{"formula": "Nb₁₃LiO₃₃", "sg": "C2/m", "xc": "r2SCAN, with a core hole", "mean O 1s binding energy with a core hole [eV]": 528.25, "range of the O 1s binding energies over the sites [eV]": 1.53}
{"formula": "W₃Ta₂Si₁₀", "sg": "I4/mmm", "xc": "Meep, on r2SCAN+rVV10", "wire-grid extinction ratio at 365 nm [dB]": 63.5, "wire-grid transmittance at 365 nm [%]": 57}
{"formula": "NiNaSbO₄", "sg": "Pmc2₁", "xc": "a learned potential, at 300 K with vibrations, on a structure that the potential relaxed and DFT didn't", "volume at 300 K with vibrations by a learned potential [Å³ per atom]": 10.98}
{"formula": "Al₅Sc₃O₁₂", "sg": "Ia3̄d", "xc": "r²SCAN", "density [g/cm³]": 3.86, "energy above competing phases [meV/atom]": 27, "cohesive energy [eV/atom]": 6.69}
{"formula": "calcite-type AlBO₃", "case": "temperature: 300", "xc": "Boltzmann equation in r2SCAN", "mean lattice thermal conductivity at 300 K by the Boltzmann equation in r2SCAN [W/(m K)]": 44.33, "lattice thermal conductivity in r2SCAN at 300 K in the worst direction [W/(m K)]": 42.6, "ratio of the best direction's lattice thermal conductivity to the worst's at 300 K by the Boltzmann equation in r2SCAN": 1.06, "mean width of the phonons, as a share of their frequency, at 300 K by the Boltzmann equation in r2SCAN [%]": 0.50, "share of the lattice thermal conductivity that is tunnelling between modes at 300 K by the Boltzmann equation in r2SCAN [%]": 1.00}
{"formula": "CdHgCs₂F₆", "sg": "Fm3̄m", "xc": "r²SCAN", "net moment [μB/atom]": 0.0}
{"formula": "AlCoCu₂O₄", "sg": "P3̄m1", "xc": "r²SCAN", "net moment [μB/atom]": 0.0}
{"formula": "Al₃InZnAs₄Se", "sg": "R3m", "xc": "HSE", "net moment [μB/atom]": 0.0}